Computed values

| Compound | System | Method | Remark | H-C distance at the transition state (a bond that the reaction forms) [Å] | Zn-O distance at the transition state (a bond that the reaction forms) [Å] | O-H distance at the transition state (a bond that the reaction breaks) [Å] | Zn-C distance at the transition state (a bond that the reaction breaks) [Å] | Lower bound on the transition state's imaginary frequency [cm-1] |
|---|---|---|---|---|---|---|---|---|
| (101) surface of α-cristobalite SiO₂ with 4.9 Q³ silanols per nm² | reaction In-O-H* + ZnEt2 → In-O-ZnEt* + C2H6 (next cycle's ligand exchange; following O-H* + InMe3 → O-InMe2* + CH4 and then O-InMe2* + H2O → O-InMe(OH)* + CH4 and then O-InMe(OH)* + H2O → O-In(OH)2* + CH4; the grafted In is bonded to one O and one OH of the surface), 1.63 nm² cell | r²SCAN+rVV10 | the starting surface has a lower form | 1.54 | 2.88 | 1.14 | 2.09 | 569 |